First-principles data

gaseous tetramethoxotitanium (Ti(OMe)4), C atom (bonded to 3 H and O; one of 4 alike), molecule in vacuo by HSE06 ΔSCF on r2SCAN+rVV10 geometries => core-level C 1s binding energy (from the vacuum level, calibrated to one measured line) 291.99 eV, core-level C 1s binding-energy shift (relative to C bonded to 4 H in gaseous CH4) 1.15 eV
O-deficient site (V_O) with added Cl close to the a-SiO2/a-InGaZnO4 interface, 1.2 Å deep in a-InGaZnO4, measured from interface 2 by TASK (remark: one site in one model; one charge is only metastable; the glass itself may hold the carrier; the same calculation in HSE06 missed its lab check) => transition level above valence band of amorphous InGaZnO4 (+1/0) 2.58 eV, transition level above valence band of amorphous InGaZnO4 (+1/-1) 2.72 eV, transition level above valence band of amorphous InGaZnO4 (0/-1) 2.87 eV
amorphous MoO3 with 4.1 OH per nm² (a model of molybdenum's native oxide), tricarbonyl(trimethylenemethane)ruthenium adsorbed, 1.46 nm² cell, gas at 10 Pa by transition-state theory on rev-vdW-DF2//r2SCAN+rVV10 (remark: not checked against measurements; one patch of a glass that a learned potential made) => log10 of the equilibrium fractional coverage by the intact molecule, ignoring reactions (250 °C) -7.9
CH2C(CH2)NH2* → CH2C(CH2)NH* + H* on the Si-terminated CoSi2(111) surface by optB88-vdW//rev-vdW-DF2 (remark: not checked against measurements) => reaction energy (each species adsorbed separately) -0.12 eV
bare Ru(0001), surface Ru atom (bonded to 9 Ru, and to Cl of the adsorbate; level with the adsorbate-free surface's top heavy atom; one of 6 alike) beside reacted SOCl2 (split into OS (on Ru) and 2 × Cl (on Ru)), coverage 0.99 per nm² by RPBE ΔSCF on r2SCAN+rVV10 geometries (remark: other products may be lower) => core-level Ru 3d5/2 binding energy (from the Fermi level, calibrated to one measured line) 279.74 eV, core-level Ru 3d5/2 binding-energy shift (relative to the substrate's own line) -0.26 eV
amorphous InGaZnO4, O atom (bonded to 2 In and 1 Ga; 3.21 Å from the defect) at an O vacancy (charge 0; the missing O was bonded to 1 In, 1 Ga and 1 Zn; nearest metals Zn at 1.7 Å, Ga at 1.7 Å, In at 2.5 Å, Ga at 2.6 Å and In at 2.9 Å) by LAK on r2SCAN geometries (remark: such values missed their lab check; a learned potential made the glass; includes a lasting rearrangement of the glass) => quadrupole coupling C_Q of ¹⁷O 5.20 MHz
fluorinated β-Ga2O3(010) with 11.6 F/nm², reaction Ga* + F* + SiBr4(g) → GaBr* + SiFBr3(g) at a top Ga atom (originally bonded to 3 F and 2 O), A = 1.37 nm² per surface cell by rev-vdW-DF2//r2SCAN+rVV10 (remark: not checked against measurements; the surface is metastable, as it has a lower form) => reaction energy of the ligand's uptake -1.07 eV
B2 RuAl in Pm-3m, No. 221, vanadium substitutional on aluminum by RPBE (remark: not checked against measurements) => relaxation volume -0.3 Å³, slope of the formation energy with tensile biaxial strain in the (001) plane 3 meV/%, slope of the formation energy with tensile strain under uniaxial stress along [100] 1 meV/%
Cu5As2 in Ibam, r2SCAN structure, axes c < a < b by r2SCAN with spin–orbit coupling + Boltzmann transport with a constant mean free path (remark: the same calculation in r2SCAN missed its lab check) => apparent carrier density from the size of the mean Hall coefficient at 295 K 5.53 ×10²² cm⁻³, Hall mobility at 295 K per nm of mean free path 0.803 cm²/(V s)
α-cristobalite SiO2(101) with 4.9 Si-CH3 per nm², W atom (in F5W; bonded to 5 F, and to C of the surface) of reacted WF6 (split into CH3F5W (with CH3 from the slab, with no bond to the surface) and F (on Si)), coverage 0.61 per nm² by r2SCAN+rVV10 (remark: other products may be lower) => shortest bond length W-F 1.85 Å, longest bond length W-F 1.86 Å, bond length W-C (to the surface) 2.11 Å, height above the adsorbate-free surface's top heavy atom 1.6 Å
bilayer of a-Al2O3 on top of a-InGaZnO4, O atom (bonded to 1 Ga at 1.85 Å and 2 Zn at 1.90 to 1.95 Å; 4.6 Å from the defect's centre; 1.7 Å into the amorphous InGaZnO4 from the interface) at an O vacancy with added N (charge -1; 2.5 Å into the amorphous InGaZnO4 from the interface) in a stack by HSE06 ΔSCF (remark: atoms' shifts narrowly missed their lab check; one small model of the interface; includes a wider rearrangement of the stack) => core-level O 1s binding-energy shift (relative to the mean line inside the amorphous InGaZnO4 without the defect) -0.73 eV
amorphous Si3N4 with 4.3 NH2 and 4.3 NH per nm², tricarbonyl(trimethylenemethane)ruthenium adsorbed on a full inhibitor layer of butyltrihydroxysilane (bound by Si(nBu)(OH)3 + NH2* → SiC4H11O3* + NH3; 3.4 per nm²), 1.16 nm² cell by ωB97M-V//r2SCAN+rVV10 (remark: not checked against measurements; one patch of a glass that a learned potential made; the slab has a lower form) => molecular adsorption energy (negative if bound) -0.62 eV
the aqueous cleavage of the B-O bond of B(OH)2-OSi(OH)3 (a cluster model of borosilicate glass) by F⁻ with NH4⁺, 3 further explicit waters, etchant at 1 mol/L, its parts already together, associative path by r2SCAN-D4/SMD//B3LYP-D4 (remark: this method missed its lab check) => Gibbs energy of the reactant complex relative to the separated reactants (25 °C) -3.5 kJ/mol, Gibbs energy of the first transition state relative to the separated reactants (B-F forms, 25 °C) 29.8 kJ/mol, Gibbs energy of the intermediate relative to the separated reactants (adduct, 25 °C) -3.1 kJ/mol, Gibbs energy of the second transition state relative to the separated reactants (B-O breaks, 25 °C) 48.9 kJ/mol, Gibbs energy of the product complex relative to the separated reactants (25 °C) 1.4 kJ/mol
an O vacancy near the interface of Al2O3 on Si(001), 4.3 Å into the amorphous Al2O3 from interface 1, the upper (001) face of Si against Al2O3, at a site bonded to 3 Al, Fermi level at the VBM of Si, against O2 molecules by HISS (remark: one site in one model; includes a wider rearrangement of the stack; not converged with the cell's size; a lower structure may be missing; not checked against measurements) => formation energy (charge +2) 3.34 eV
single Cu atom on S-deficient freestanding monolayer 1H-MoS2, two neighbouring S atoms removed from the top surface by HSE06+rVV10 on r2SCAN+rVV10 geometries (remark: the same calculation in r2SCAN+rVV10 missed its lab check) => binding energy (at its deepest site, against the free atom, positive if bound) 3.08 eV, energy relative to the free atom (at the transition state for passing through) 0.87 eV, energy relative to an adatom on the pristine sheet (at its deepest site) -1.71 eV, energy relative to an adatom on the pristine sheet (at the transition state for passing through) 2.24 eV
wurtzite AlN in P63mc, No. 186, chlorine substitutional on nitrogen (Cl_N), isotropic average, 1×10²⁰ cm⁻³ neutral defects, Cl displaced from the lattice site after relaxation by HSE06 (partly with r2SCAN force constants) + T-matrix and Boltzmann transport (remark: the same calculation in r2SCAN missed its lab check; the change in the bonds probably reaches beyond the atoms calculated) => lattice thermal conductivity at 300 K (with only the defect's mass change) 269 W/(m K), lattice thermal conductivity at 300 K (with only the defect's force-constant change) 95.5 W/(m K)
3C-SiC in F-43m, No. 216, barium substitutional on silicon (Ba_Si), q = +2, S = 4/2, without phonon–carrier scattering, n_def = 1×10²⁰ cm⁻³ by HSE06 (partly with r2SCAN force constants) + T-matrix and Boltzmann transport (remark: the same calculation in r2SCAN missed its lab check on dopants that give free carriers; leaves out scattering by the defect's spin or reorientation; may not be converged in the phonon mesh) => lattice thermal conductivity at 300 K (with only the defect's mass change) 202 W/(m K)
Ni3Si in Pm-3m, B trapped at a vacancy of Ni, B next to 8 Ni and 4 Si by DFT-r2SCAN (remark: not checked against measurements) => binding energy of interstitial B to the vacancy (positive if they attract, without zero-point energy) 1.49 eV, binding energy of interstitial B to the vacancy (positive if they attract, with zero-point energy) 1.58 eV
an O vacancy with added S near the interface of amorphous HfO2 on amorphous In2O3, 1.0 Å into the amorphous HfO2 from interface 1 by TASK (remark: one site in one model; one charge is only metastable; the same calculation in HSE06 missed its lab check) => transition level above valence band of amorphous In2O3 (+3/+2) -0.23 eV, transition level above valence band of amorphous In2O3 (+2/+1) 2.25 eV
otherwise H-covered Si(001)-2×1, reaction SiH2CH3* + H* → SiH2* + CH4(g) (elimination from an adsorbed fragment; the group's CH3 leaves with the other site's H) at neighbouring atoms of two dimers in one row (Si-SiH2CH3 and Si-H), 2.36 nm² cell by rev-vdW-DF2//r2SCAN+rVV10 (remark: not checked against measurements; the path's product lies well above the lowest) => reaction energy (to the separated products) 2.38 eV, reaction energy (to the adsorbed products, before desorption) 2.24 eV, desorption energy of the gaseous product 0.13 eV
CsCl-type RuAl(110) / about 5 Å of melt-quenched TiN / CsCl-type RuAl(110) junction, lowest total energy among 3 small samples, stack order bottom → top, close-packed rows aligned parallel by DFT-r2SCAN (remark: a learned potential made the glass; the film has reacted with the leads) => net Bader charge per area of the lower RuAl -1.3 e/nm², net Bader charge per area of the TiN 2.0 e/nm², net Bader charge per area of the upper RuAl -0.7 e/nm²
gaseous TaCl2Br2, name: dibromodichlorotantalum by ωB97M-V//ωB97X-D3(BJ) => Ta 5d share of the orbital emptied by vertical ionization 65 %, Br 4p share of the orbital emptied by vertical ionization 15 %, Cl 3p share of the orbital emptied by vertical ionization 13 %, share of the orbital emptied by vertical ionization that lies outside the free atoms' occupied shells 6 %, root-mean-square radius of the orbital emptied by vertical ionization 1.7 Å
polar orthorhombic Pca2₁ HfO2 with an O vacancy at the 180° domain wall on (010), wall without tetragonal-mode reversal or polar-layer shift, one q = 0 defect per 53 Å² of wall, located at (0.25, 0.75, 0.25) in the non-polar parent cell, 3-fold O site by r2SCAN on r2SCAN+rVV10 geometries (remark: not checked against measurements) => binding energy to the wall (positive if they attract) 0.070 eV, size of its energy difference between the two domains 0.000 eV
PH2 adspecies on the Si termination of Mo5Si3(110) by rev-vdW-DF2 => shortest bond from adsorbate P to surface Mo 2.42 Å, P-H bond length within the adsorbate 1.42 Å
amorphous In-Ga mixed oxide with a molar In-to-Ga ratio of 1:1, O atom (bonded to 4 In; to 3 In without the defect; 2.75 Å from the defect) at interstitial H (charge +1; as a hydroxyl; nearest metals In at 2.7 Å, Ga at 2.7 Å, In at 2.7 Å, Ga at 2.8 Å and In at 2.9 Å) by DFT-r2SCAN (remark: such values missed their lab check; a learned potential made the glass; includes a lasting rearrangement of the glass) => quadrupole coupling C_Q of ¹⁷O 0.88 MHz, field-gradient asymmetry η 0.19
isolated Al⁰–Bi⁰ atom pair, lowest-energy electronic solution found, vs. two non-interacting atoms by scalar-relativistic CCSD(T) (remark: not checked against measurements; lacks spin-orbit coupling, which matters here) => interaction energy (1 Å apart) 138.1 eV, interaction energy (1.1 Å apart) 89.53 eV, interaction energy (1.2 Å apart) 59.20 eV, interaction energy (1.3 Å apart) 39.68 eV, interaction energy (1.4 Å apart) 26.69 eV, interaction energy (1.5 Å apart) 17.83 eV
P_Al at the Σ5 (210)[001] STGB in L1₂ Al3Sc, area per solute atom of 1.12 nm² by DFT-r2SCAN (remark: not checked against measurements) => segregation energy from a substitutional site in bulk Al3Sc (negative if bound) (most stable site) -0.97 eV
gas-phase dissociative ionization e⁻ + GeMe → Ge + CH3⁺ + 2 e⁻ by r2SCAN-D4//ωB97X-D3(BJ) (remark: not checked against measurements; an atom's spin-orbit lowering may be too small) => thermochemical threshold energy at 0 K 12.65 eV
Cu in Fm-3m, No. 225, decohesion at a (111) layer of lead atoms substituting for copper, Pb at the cleaved surface after relaxation, Pb areal density 4.52 nm⁻², i.e. 1 per 4 in-plane primitive cells, uncharged cell, interlayer spacing 2.06 Å at the cut by DFT-r2SCAN => Bader charge of Pb 0.20 e, shortest Pb-Cu distance 2.714 Å, height of Pb above the outermost host atom 0.99 Å
self-trapped-hole peroxide center with net charge +2 in amorphous Ga-Zn mixed oxide ([Ga]:[Zn] = 1:1), on atoms within a few Å of an O site at the top of the valence band, originally bonded to Zn at 1.91 Å, Zn at 1.99 Å, Zn at 2.02 Å, Zn at 2.05 Å, Fermi level at the conduction band minimum, against the perfect film by DD-PBE0 (remark: a learned potential made the glass; not checked against measurements, and a related check on crystals missed; one site in one model) => formation energy (charge +2) 5.97 eV
orthorhombic NiSi in Pnma, No. 62 by PBEsol + Boltzmann transport (remark: the same calculation in r2SCAN missed its lab check) => phonon-limited resistivity at 373 K (along a) 11.0 μΩ cm, phonon-limited resistivity at 373 K (along b) 11.6 μΩ cm, phonon-limited resistivity at 373 K (along c) 11.5 μΩ cm, phonon-limited resistivity at 373 K (averaged over directions) 11.4 μΩ cm
aqueous cleavage of the Ge-Ge bond of GeH3-GeH3 (a cluster model of germanium) by HF2⁻, 3 more waters included explicitly, 1 mol dm⁻³ etchant, proceeds directly with no adduct by r2SCAN-D4/SMD//B3LYP-D4 (remark: this method missed its lab check) => Gibbs energy of the reactant complex relative to the separated reactants (25 °C) 28.7 kJ/mol, Gibbs energy of the intermediate relative to the separated reactants (with the bond broken and a new group on the center, 25 °C) 139.7 kJ/mol, Gibbs energy of the product complex relative to the separated reactants (25 °C) 30.2 kJ/mol